compound & symmetry & theory & Ti NQCC (absolute value) [MHz] & Ti NQR frequency ν_NQR (highest line) [MHz] & main component V_zz of the EFG tensor at Ga [×10²¹ V/m²] & asymmetry parameter of the electric field gradient at Ga & Ga NQCC (absolute value) [MHz] & Ga NQR frequency ν_NQR (highest line) [MHz] \\
\hline
Ga2SiTi3Zr3 & No. 189 & DFT-r2SCAN & 12.3 & 2.57 & 6.33 & 0.02 & 26.2 & 13.1 \\